Formula  Symmetry  Case  Functional  Remark  ΔH_f [eV per atom]
Cd3MgO4  Cmmm, orthorhombic  Immm ordering  PBEsol+D3(BJ)  doubtful: it includes the strain energy of another functional's geometry  -1.58
MoCrHf2N2  Amm2, orthorhombic  -  PET-OMat-S (machine-learned potential)  -  -0.84
Cu2Ge  P4/nmm  -  RPA@r²SCAN  -  0.07
Sn3In2Pd3  R-3m, rhombohedral  -  MACE-MPA-0 (machine-learned potential)  -  -0.19